Calculated properties

HSE06 on r2SCAN+rVV10 geometries run on Hf0.5Zr0.5O2 (Pca2₁), coherent with the (011) plane of the polar phase at +1% biaxial strain, in its own most stable orientation, one SQS supercell (Hf16Zr16O64) (remark: not checked against measurements) finished: energy relative to the polar Pca21 film = 0.0 meV per formula unit
optB88-vdW//rev-vdW-DF2 run on Ru(C6H6)(chd) adsorbed on Al-terminated RuAl(100) precovered with 16.1 H per nm², 1.61 nm² cell, chd: 1,3-cyclohexadiene (remark: the same calculation in rev-vdW-DF2 missed its lab check on clean surfaces) finished: adsorption energy (negative if bound) = -1.71 eV
ωB97M-V/SMD//B3LYP-D4 run on aqueous hydrolysis of the Si-O bond of Si(OH)2-O in the ring Si(OH)2O(SiH2O) (a cluster model of strained SiO2), 3 additional explicit water molecules, pure water, associative mechanism (remark: this method missed its lab check; rough, as its top isn't a saddle) finished: gas-phase electronic part of the Gibbs energy barrier at 25 °C = -12.3 kJ/mol, continuum solvation part of the Gibbs energy barrier at 25 °C = -17.2 kJ/mol
r2SCAN+rVV10//rev-vdW-DF2 run on elementary step *NH → *H + *N on Pt(111) (remark: not checked against measurements) finished: reaction energy (each species adsorbed separately) = 0.29 eV
r2SCAN+rVV10 run on clean (110) surface of molybdenum, band of the skeletal bend at CH bonded to two C and two Mo (the lower in wavenumber of 2 such; 2 modes per cell) at the reacting site before the step C5H5* + H* → CpH (earlier: CpH dissociates at a bond to H), in-plane cell area of 1.1 nm² (remark: not checked against measurements) finished: infrared intensity (per cell, field normal to the surface) = 0.0 km/mol
PBE0-D3(BJ) on r2SCAN+rVV10 geometries run on amorphous Al2SiO5 network, reaction Al-O + HBr → Al-Br + H-O of one molecule with one Al-O bond, a single bond of length 2.09 Å selected for low TS energy, target Al bound to 5 O, departing O bound to 1 Si plus 2 Al at 92° and 132° from the bond (remark: barely checked against measurements; a learned potential made the glass; probably about 0.2 eV too low, to judge by coupled cluster on molecules; the search is unsure in glasses with a metal) finished: transition-state energy (relative to the free gas and the empty glass) = 0.07 eV, activation barrier (from the molecule's lowest state beside the bond) = 0.70 eV
transition-state theory on RPBE//r2SCAN+rVV10 run on hydroxylated α-cristobalite SiO2(101) (single silanols, 4.9 OH/nm²), reaction Ga-O-H* + Sn(NMe2)4 → Ga-O-Sn(NMe2)3* + HNMe2 (next cycle's ligand exchange; following O-H* + GaMe3 → O-GaMe2* + CH4 and then O-GaMe2* + H2O → O-GaMe(OH)* + CH4 and then O-GaMe(OH)* + H2O → O-Ga(OH)2* + CH4; the grafted Ga is bonded to one O and one OH of the surface), in-plane supercell area of 1.63 nm² (remark: r2SCAN+rVV10 missed its lab check on barriers; a barrierless path may exist; a lower path may exist; the starting surface has a lower form) finished: log10 of the rate constant of crossing the barrier in s⁻¹ (from the adsorbed state, 100 °C) = 8.8, log10 of the rate constant of crossing the barrier in s⁻¹ (from the adsorbed state, 200 °C) = 9.7, log10 of the rate constant of crossing the barrier in s⁻¹ (from the adsorbed state, 300 °C) = 10.3, log10 of the rate constant of crossing the barrier in s⁻¹ (from the adsorbed state, 400 °C) = 10.8
HSE run on H-decorated O vacancy close to the interface of GeO2 on Ge(001), 0.4 Å from interface 1 on the amorphous GeO2 side (remark: one site in one model) finished: net spin moment (charge state +1) = 0.00 μB, length of the H atom's shortest bond, to Ge (charge state +1) = 1.535 Å, intrinsic atomic orbital (IAO) charge of the H atom (charge state +1) = -0.08 e
HSE run on 3C-SiC in F-43m, Au on Si's site, in its lowest form at each charge (remark: the spin is unsure; not checked against measurements) finished: relaxation volume (charge -1, Fermi level at the valence band top) = 9.2 Å³, relaxation volume (charge -1, Fermi level at the conduction band bottom) = 9.6 Å³, slope of the formation energy with tensile biaxial strain in the (001) plane (charge -1, Fermi level at the valence band top) = -177 meV/%, slope of the formation energy with tensile strain under uniaxial stress along [110] (charge -1, Fermi level at the valence band top, minimum over orientations) = -118 meV/%, slope of the formation energy with tensile strain under uniaxial stress along [110] (charge -1, Fermi level at the valence band top, maximum over orientations) = -68 meV/%
r2SCAN with half a core hole run on a-InGaZnO4 model prepared by cooling at 3 K/ps, O atom (neighbours Zn at 2.13 Å (which has 4 O), In at 2.16 Å (5 O), In at 2.16 Å (4 O), In at 2.28 Å (5 O); 2.83 Å from the defect) at an O vacancy (charge +2; the missing O was bonded to 3 In; nearest metals In at 2.2 Å, In at 2.3 Å, In at 2.4 Å, Zn at 2.8 Å and Ga at 3.4 Å), broadening width 1 eV, energies corrected to reproduce the experimental peak in ZnO (remark: such values missed their lab check; a learned potential made the glass; includes a lasting rearrangement of the glass) finished: onset of the O K-edge absorption (where the cross-section reaches 0.25 Mb) = 531.38 eV, centroid of the O K-edge absorption (over 528 to 548 eV) = 538.01 eV, peak energy of the O K-edge absorption (1st of 2 peaks) = 533.7 eV, peak energy of the O K-edge absorption (2nd of 2 peaks) = 536.1 eV
DD-r2SCAN run on monoclinic hafnium dioxide in P2_1/c, No. 14, complex of W replacing Hf and Lu replacing Hf (W_Hf–Lu_Hf), lowest-energy configuration for each charge state (remark: not checked against measurements) finished: lowest principal value of the elastic dipole (positive if it expands the crystal) (charge +1, Fermi level at the valence band top) = -4.0 eV, middle principal value of the elastic dipole (positive if it expands the crystal) (charge +1, Fermi level at the valence band top) = -1.4 eV, highest principal value of the elastic dipole (positive if it expands the crystal) (charge +1, Fermi level at the valence band top) = 1.2 eV
RPBE ΔSCF on r2SCAN+rVV10 geometries run on distorted, bare (100) slab of cubic TaN, O atom (bonded to C, and to Ta of the surface) of intact adsorbed acetone, adsorption density 0.65 nm⁻² (remark: its lab check passed, but had no case like this; the thin slab distorts; the surface is metastable, as it has a lower form; the slab is probably too thin, so it may be 0.4 eV off) finished: core-level O 1s binding energy (from the Fermi level, calibrated to one measured line) = 530.66 eV